First-principles data

Formula & Symmetry & Theory & Formation enthalpy [eV atom⁻¹] \\
\hline
Ca1 Se2 Sn1 & No. 123 & r2SCAN+rVV10 & -1.4 \\
Cl2 Mn5 O12 Te4 & No. 14 & r2SCAN+U+rVV10 & -1.6 \\
F6 Ir1 Sr1 & No. 148 & r²SCAN & -2.6 \\
B1 Ca1 H1 O3 & No. 14 & r²SCAN & -2.6 \\
Be1 O2 Zn1 & No. 33 & r²SCAN & -2.3 \\
O2 P2 Sr5 & No. 123 & r2SCAN+rVV10 & -2.0 \\
manganese selenate & No. 63 & r2SCAN+U & -1.3 \\
C6H14N4 & C2/c & r2SCAN+rVV10 & -0.1 \\
C1 Co3 Cu1 La1 & No. 191 & r²SCAN & 0.0 \\
Ga1 Mg1 Tm1 & No. 189 & r2SCAN+rVV10 & -0.6 \\
Eu1 Ga3 Ni2 & No. 191 & r²SCAN & -0.5 \\
Cd2 Ge2 N1 Sb3 & No. 5 & r²SCAN & 0.1 \\
lithium rhodate(IV) & No. 12 & r²SCAN & -1.6 \\
Be1 Bi2 Ti6 & No. 189 & r²SCAN & -0.2 \\
zirconium triselenide & No. 11 & r2SCAN+rVV10 & -1.2 \\
Cd1 Mg1 Te2 & No. 115 & r2SCAN+rVV10 & -0.8 \\